Mg_Ga substitutional defect near the amorphous SiO2–amorphous InGaZnO4 interface, model 2, d_int = 3.9 Å (in a-InGaZnO4, from interface #1) by DFT (r2SCAN) (remark: one site in one model; the same calculation in HSE06 missed its lab check) → +1/-1 CTL referenced to the VBM of amorphous InGaZnO4 0.48 eV